Computed values

F2 on fluorinated r-SnO2(110) with terminal and bridging F densities of 4.7 and 4.7 nm⁻², coverage 0.78 per nm², intact
functional: HSE06-D3//r2SCAN+rVV10
remark: not checked against measurements; depends on the slab's thickness
E_slab+ads − E_slab − E_ads,free: -0.09 eV

N4Si3 in P31c, α-Si3N4-type structure, in shear on (0001) along [11-20], other stresses relaxed
functional: HSE06 on r2SCAN geometries
remark: the indices depend on the axes' setting, which may be turned 180° about c from the usual one; on a coarse k-mesh that may miss the band edges
band gap at the r2SCAN maximum stress: 2.60 eV

sinoite (N2OSi2), aluminum–aluminum complex (AlSi–AlSi), charge 0, spin 1, about C1 symmetry, nucleus: Si with 1 O at 1.61 Å and 3 N at 1.67 to 1.77 Å, 3.38 Å from the atom with the most spin
functional: DD-PBE0 on HSE06 geometries
site spin magnetisation (Voronoi-cell integration): -0.008 electrons

reaction Ir(EtCp)(CO)2* → Ir(EtCp)(CO)* + CO* on Ir(111) precovered with 5.6 CO per nm², 1.61 nm² cell
functional: r2SCAN+rVV10//rev-vdW-DF2
remark: the same calculation in rev-vdW-DF2 missed its lab check on clean surfaces' barriers; any barrier to entering the layer is left out; the top lies below the separated reactants or products
transition-state energy relative to the gas-phase reactant: -3.25 eV

hydroxylated α-Al2O3(0001), with 15.3 bridging OH per nm², reaction O-H* + SiH2(NMe2)2 → O-SiH2(NMe2)* + HNMe2 (first ligand exchange), 1.37 nm² cell
functional: RPBE//r2SCAN+rVV10
remark: r2SCAN+rVV10 missed its lab check on barriers
E(TS) − E(adsorbed reactants): 0.91 eV
transition state energy ETS referenced to the non-interacting reactants: 1.53 eV
Ea,rev (from adsorbed products): 1.35 eV
effective activation barrier E_eff (maximum height of any state above any preceding state, desorption included): 1.53 eV

TiSi in Pnma, dissolved Rh, rich limits set by the pure elements or spontaneous vacancies, ignoring other compounds
functional: r2SCAN
remark: this method missed its lab check
Ti-rich equilibrium activation enthalpy of diffusion via V_Ti, with its most stable site as the zero of energy: 8.29 eV
equilibrium activation energy for diffusion by the Ti vacancy mechanism, relative to its most stable site (Si-rich limit): 4.60 eV

interstitial Mg in amorphous SnO2, Fermi level at mid-gap
functional: PBEsol on r2SCAN geometries
remark: not checked against measurements; a learned potential made the glass
minimum-energy charge state q: 2 e

amorphous phase of In-Ga-Zn-O with 2:1:1 cation stoichiometry, O atom (bonded to 2 In, 1 Ga and 1 Zn; 2.74 Å from the defect) at an O vacancy with one H 2.9 Å away (charge -1; as H on metal; the missing O was bonded to 2 In, 1 Ga and 1 Zn; the metals nearest to the vacant site are Ga at 1.6 Å, In at 1.9 Å, Zn at 2.3 Å, In at 2.3 Å and Zn at 3.0 Å)
functional: r2SCAN
remark: not checked against measurements; a learned potential made the glass; it may ionize in a larger cell; metals trap two of the electrons, and in HSE06 such forms are almost never as stable as charge +1; without the cell's charged background, about 0.2 eV higher per unit of positive charge; with the core hole its sign may differ
initial-state contribution to the O 1s binding energy shift from the average over O atoms in the defect-free film: -0.06 eV
ΔEB(O 1s, initial state) with respect to the same site in the defect-free cell: 0.11 eV

amorphous indium gallium oxide with an atomic In:Ga ratio of 1:5, O atom (bonded to 3 Ga; 3.22 Å from the defect) at an O vacancy holding one H (charge +1; as H on metal; the missing O was bonded to 3 Ga; nearest metals Ga at 1.8 Å, Ga at 2.0 Å, Ga at 2.1 Å, Ga at 3.1 Å and Ga at 3.6 Å)
functional: LAK on r2SCAN geometries
remark: such values missed their lab check; a learned potential made the glass
¹⁷O C_Q: 5.56 MHz

amorphous In-Ga-Zn oxide (In:Ga:Zn = 3:1:1), O atom (bonded to 2 In and 1 Ga at 1.82 to 2.12 Å), defect-free, quenched sample 7
functional: LAK on r2SCAN geometries
remark: such values missed their lab check; a learned potential made the glass
¹⁷O C_Q: 5.05 MHz

the aqueous oxidation of the Si-Si bond of Si(SiH3)3-SiH3 (a cluster model of silicon) by peracetic acid with HF, 3 further explicit waters, etchant at 1 mol/L, its parts already together, multistep oxidation
functional: ωB97M-V/C-PCM//B3LYP-D4
remark: this method missed its lab check
ΔG‡(25 °C, largest rise from reactants or any earlier minimum): 127.7 kJ mol⁻¹
common logarithm of the transition-state theory (TST) rate per bond per second with 1 molar pre-associated etchant at 25 °C: -9.6

[Zr(C6H8N3O2)(OH)3(H2O)](aq), capped octahedral, singlet, ligand bound by 1 amine N, 1 carboxyl O and 1 ring N, protonated at ring N; ligand, in any protonation state: L-histidinate
functional: B3LYP-D4/C-PCM with 12 explicit outer waters
number of hydrogen bonds donated to the solute by outer-shell water molecules: 6

monoclinic ZrO2(010) sandwiched between TiN(001) electrodes, Ti atom (bonded to 5 N at 2.05 to 2.16 Å; 2.1 Å from the defect's centre; in the electrode's outer plane) at an O vacancy (2.0 Å into the monoclinic ZrO2(010) from the electrode's outer plane) in a stack
functional: PBEsol ΔSCF on r2SCAN geometries
remark: atoms' shifts narrowly missed their lab check; one small model of the interface; the stack has a lower, rebuilt form; the stack's own moments are left out
Ti 2p3/2 XPS peak position in binding energy (EF = 0, calibrated to one measured peak): 455.22 eV
EB(Ti 2p) − mean EB(Ti 2p, defect-free electrode interior): -0.34 eV
initial-state contribution to the Ti 2p core-level shift relative to the mean line position inside the electrode without the defect: -0.40 eV
ΔEB(Ti 2p), final-state component, with zero at the mean line inside the electrode of the defect-free stack: 0.06 eV

α-GaN, aluminum–manganese complex (AlGa–MnGa), charge -1, spin 5/2, about C1 symmetry, nucleus: Ga with 4 N at 1.90 to 1.96 Å, 3.2 Å from the atom with the most spin
functional: DD-PBE0 on HSE06 geometries
remark: the isotropic part lacks core polarization
A_iso(⁶⁹Ga): 8.96 MHz
⁶⁹Ga anisotropic hyperfine parameter b (A∥ = a + 2b): 0.56 MHz

h-BN in P63/mmc, Be on B's site next to C on N's site, at the measured lattice, charge +1, spin 1/2, about Cs symmetry, nucleus: N with 3 B at 1.44 to 1.45 Å, 2.49 Å from the atom with the most spin, mean of 2 alike
functional: HSE06
atomic p spin population ρp (PAW sphere): 0.028 electrons

amorphous Ga2O3 (a-Ga2O3), Ga atom (bonded to 5 O; 3.25 Å from the defect) at interstitial H (charge -1; as H on metal; nearest metals Ga at 1.5 Å, Ga at 2.5 Å, Ga at 2.8 Å, Ga at 3.0 Å and Ga at 3.2 Å)
functional: r2SCAN
remark: not checked against measurements; a learned potential made the glass; usually not the lowest form at this charge; includes a lasting rearrangement of the glass; without the cell's charged background, about 0.2 eV higher per unit of positive charge; with the core hole its sign may differ
initial-state contribution to the Ga 1s binding energy shift from the average over Ga atoms in the defect-free film: 0.17 eV
ΔEB(Ga 1s, initial state) with respect to the same site in the defect-free cell: 0.09 eV

amorphous phase of In-Ga-Zn-O with 1:2:1 cation stoichiometry, Ga atom (neighbours O at 1.84, 1.86, 1.94, 2.11 and 2.17 Å; nearest metal Ga at 2.87 Å; 3.05 Å from the defect) at an O vacancy (charge +2; the missing O was bonded to 1 In and 2 Ga; nearest metals In at 2.4 Å, Ga at 2.4 Å, Zn at 2.7 Å, Zn at 2.8 Å and Zn at 3.0 Å)
functional: r2SCAN ΔSCF
remark: not checked against measurements; a learned potential made the glass; without the cell's charged background, about 0.2 eV higher per unit of positive charge
ΔEB(Ga 2p) with respect to the pristine-film Ga average: 0.07 eV

amorphous SiO2 with 4.1 Si-CH3 per nm², one impact of a neutral 25 eV H atom, incident along the normal, aimed at a point 0.1 Å from the highest Si atom, on a line that passes 1.28 Å from H 1.7 Å above the top and 1.40 Å from C 0.8 Å above the top, slab at 0 K
functional: r2SCAN molecular dynamics
remark: not checked against measurements; the pseudopotentials make the closest collision's repulsion too low; one trajectory, not a mean; a learned potential made the glass
KE of reflected H: 22.07 eV
fraction of incident energy retained by the reflected H: 88.3 %
angle of emergence of the backscattered H from the normal: 24 degrees
angle between the incident and final velocities of the scattered H: 156 degrees

a Si dangling bond (backed by three O) with added Br near the interface of SiO2 on Si0.75Ge0.25(001) strained to Si, 3.6 Å into the amorphous SiO2 from interface 2
functional: HISS
remark: one site in one model; shallow levels aren't counted; a lower structure may be missing
charge state with the lowest formation energy at every Fermi level in the Si0.75Ge0.25 gap: 0.00 e

intermediate in the aqueous cleavage of the Si-C bond of Si(OH)2-CH2 in the ring Si(OH)2CH2(SiH2CH2) (a cluster model of SiC or SiCO) by F⁻, 3 further explicit waters, etchant at 1 mol/L, associative path; at this point: adduct
functional: ωB97M-V/SMD//B3LYP-D4
Wiberg bond order between the central Si and the leaving C: 0.65
IAO net charge q(Si) of the central atom: 1.69 e
IAO charge on the leaving C: -1.12 e
Si–F Wiberg index for the newly created bond: 0.40

one rhenium atom on an unsupported 1H-WS2 monolayer with two neighbouring columns of sulfur removed, where it lands, in a periodic sheet of 77 atoms
functional: HSE06+rVV10 on r2SCAN+rVV10 geometries
E_HOMO − E_vac (atom side): -5.49 eV
lowest unoccupied molecular orbital (LUMO) energy with respect to the vacuum on the atom's side of the sheet: -4.46 eV

SiICH3 adsorbed on Mo/Si-terminated tetragonal MoSi2(110)
functional: RPBE//rev-vdW-DF2
remark: the same calculation in rev-vdW-DF2 missed its lab check; some starts fell apart, so it may be short-lived
formation energy relative to CH4(g), SiH4(g), HI(g) and H2(g): -0.79 eV

NbN in P-6m2, Cl migration by the interstitial mechanism, at rest Cl takes a site of N and pushes that atom out
functional: RPBE on rescaled r2SCAN geometries
remark: not checked against measurements; the small cell strains the interstitial, raising its energy; the small cell strains the saddle, raising its energy; a lower path may have been missed; reaching this path from the most stable site may cost more
migration barrier for 3D diffusion without ZPE correction: 3.90 eV
migration energy Em for three-dimensional diffusion including r2SCAN ZPE: 3.89 eV

fluorine-doped silicate glass (SiOF) with 7 at% F (Si36F8O68 supercell), reaction Si-F + H2S → Si-SH + HF of one molecule with one Si-F bond, at one 1.58 Å bond picked as typical, with the attacked Si bonded to F at 1.58, O at 1.60, O at 1.62 and O at 1.62 Å, and the leaving F to 1 Si
functional: rev-vdW-DF2 on r2SCAN+rVV10 geometries
remark: the same calculation in r2SCAN+rVV10 missed its lab check on reaction energies; the glass is a bond-switching model
reaction energy E_rxn (w.r.t. the isolated molecule and bare glass, by-product outgassed, negative if downhill): 0.94 eV

the first transition state in the aqueous cleavage of the Si-As bond of SiH2(OH)-AsH2 (a cluster model of arsenic-doped silicon) by HF2⁻ with NH4⁺, 3 further explicit waters, etchant at 1 mol/L, its parts already together, associative path; at this point: Si-F forms and H transfer
functional: B3LYP-D4/C-PCM
Si-As bond distance (bond to the leaving group): 2.428 Å
imaginary frequency magnitude: 146 cm^-1
Si···F distance for the bond being formed: 2.182 Å
entering group–reaction centre–leaving group angle: 174 degrees

amorphous phase of In-Ga-Zn-O with 2:1:3 cation stoichiometry, O atom (bonded to 1 In and 3 Zn; 3.68 Å from the defect) at interstitial H (charge -1; as H on metal; nearest metals Zn at 1.6 Å, Zn at 1.7 Å, Ga at 2.5 Å, Zn at 2.5 Å and Ga at 3.0 Å)
functional: HSE06 on r2SCAN geometries
remark: such values missed their lab check; a learned potential made the glass; usually not the lowest form at this charge
¹⁷O C_Q: 1.99 MHz

Ge-I, aluminum–bismuth complex (AlGe–BiGe), at the measured lattice, charge 0, C3v symmetry, atom: the defect's Al, with 3 Ge and 1 Bi as neighbours
functional: r2SCAN
Einstein wavenumber ν̃_E in the stiffest direction with the remaining atoms held fixed: 356 cm^-1
Einstein-oscillator wavenumber ν̃_E for one atom vibrating along its second-stiffest axis in an otherwise rigid lattice: 355 cm^-1
lowest principal Einstein frequency of the atom with the rest of the lattice held fixed: 294 cm^-1

one C atom on free-standing graphene with a divacancy whose 4 rim atoms are replaced by N and O in turn
functional: r2SCAN+rVV10
remark: not checked against measurements; roughly relaxed, and needn't be a minimum or a saddle
energy relative to the isolated atom, pinned at the widest channel's narrowest point: -1.46 eV

cubic InP in F-43m, phosphorus–hydrogen complex (P(In)–H(i)), charge +1, C3v symmetry
functional: PBEsol at r2SCAN's lattice
remark: further local modes may be missing
length of the H–P bond at the defect center in a supercell of 64 lattice sites with single-k-point sampling: 1.451 Å
mean separation of the defect's phosphorus atom from 3 neighbouring phosphorus atoms in a cell of 64 lattice sites sampled at one k-point: 2.283 Å

gaseous SnMe3(NiPr2)⁻, doublet, anion of: (diisopropylamido)trimethyltin
functional: ωB97X-D3(BJ)
remark: the ion is at best metastable
maximum Hirshfeld α − β electron population of any one Me ligand: 0.23
Hirshfeld ligand spin population, NiPr2: 0.29

amorphous In-Zn oxide (In:Zn = 1:3), O atom (bonded to 1 In and 3 Zn; 3.43 Å from the defect) at interstitial H (charge -1; as a hydroxyl; nearest metals In at 2.4 Å, In at 2.5 Å, Zn at 2.6 Å, Zn at 2.8 Å and In at 3.0 Å)
functional: LAK on r2SCAN geometries
remark: such values missed their lab check; a learned potential made the glass; it may ionize in a larger cell; metals trap two of the electrons, and in HSE06 such forms are almost never as stable as charge +1
¹⁷O C_Q: 1.22 MHz

the aqueous cleavage of the Sn-O bond of Sn(CH3)(OH)2-OSn(OH)2CH3 (a cluster model of a tin-oxo resist) by HF, 3 further explicit waters, etchant at 1 mol/L, an alternative to the lowest path found, a path on which the metal first binds the new group
functional: LC-ωPBE-D3(BJ)/SMD//B3LYP-D4
remark: this method missed its lab check; the metal has fewer neighbors than in many solids, so may react far more easily than its film; the metal may hold too few waters; ωB97M-V's barriers on metals are below measured ones; forms with a further bridge, which can be much lower, were left out
ΔG‡(25 °C, largest rise from reactants or any earlier minimum): 32.6 kJ mol⁻¹